DFT results

clean (111) surface of copper, Si(NCO)4 adsorbed on a full inhibitor layer of butanethiol (bound by BuSH → C4H9S* + ½ H2; 6.1 per nm²), 1.48 nm² cell, gas at 10 Pa by transition-state theory on optB88-vdW//r²SCAN+rVV10 (remark: not checked against measurements; with estimated vibrations) -> common logarithm of the fraction of sites occupied by the intact molecule at equilibrium at 250 °C, disregarding reactions -9.2
amorphous WO3 with 4.1 OH per nm² (a model of tungsten's native oxide), carrying the product of MoO2(acac)2 → MoO2(acac)* + acac*, H2 adsorbed, 1.46 nm² cell, gas at 10 Pa by transition-state theory on rev-vdW-DF2//r²SCAN+rVV10 (remark: not checked against measurements; one patch of a glass that a learned potential made; the precursor's own reaction is doubtful) -> common logarithm of the fraction of sites occupied by the intact molecule at equilibrium at 250 °C, disregarding reactions -7.6